[GGA-PBE] KBa4P3O in I4/mcm: elastic constant C13 = 17.72 GPa, elastic constant C33 = 64.60 GPa, elastic constant C44 = 17.30 GPa, Poisson's ratio (Hill average) = 0.250, longitudinal speed of sound in a polycrystal = 3.570 km/s, transverse speed of sound in a polycrystal = 2.060 km/s
[r²SCAN] K3Ta2NbO9 in P4/mmm: lowest optical phonon at the zone centre (negative if imaginary) = -186.7 cm⁻¹
[r²SCAN] IrCu3Al8 in C222, ε_biax = +3% in the (010) plane, all other strains zero: density of states within about 0.4 eV of the Fermi level = 0.370 states/eV per atom, mean in-plane stress, positive in tension = 7.390 GPa
[GGA-PBEsol] LiRuPb2 in Fm-3m: density = 11.57 g/cm³, mean distance to the nearest neighbour = 2.898 Å, lattice constant a = 6.693 Å, mean distance from the Pb site to its 8 nearest neighbours = 2.898 Å
[r²SCAN] ThNi2 in Fd-3m: density = 12.05 g/cm³, mean distance to the nearest neighbour = 2.720 Å, lattice constant a = 7.275 Å, mean distance from the Ni site to its 6 nearest neighbours = 2.572 Å
[PBE+D3(BJ)] Au2BrI in Amm2, ε_biax = +1% in the (010) plane: lattice constant a = 3.842 Å, lattice constant b = 6.965 Å, lattice constant c = 8.504 Å, density = 8.766 g/cm³, mean distance to the nearest neighbour = 2.628 Å, shortest distance from I to its first shell of neighbours = 2.686 Å
[GGA-PBEsol] Al3AsSb2 in I-4m2: energy of formation = -0.2 eV/atom
[GGA-PBE] ScAlN2 in P3m1, +3.6% uniaxial strain parallel to [11-20]: static permittivity = 12
[r²SCAN] HfMoSe4, freestanding sheet (remark: doubtful: it includes the strain energy of another functional's geometry): energy of formation = -0.9 eV/atom
[MACE-MPA-0 (machine-learned potential)] BaSr3 in Fm-3m: volume = 56 Å³/atom
[r²SCAN] Co2InSb in P21, -1.5% uniaxial strain parallel to [001]: volume = 15 Å³/atom
[rev-vdW-DF2] W2SSeTe2 in P3m1, ε_biax = -3% in the (0001) plane: lowest optical phonon at the zone centre (negative if imaginary) = 23.41 cm⁻¹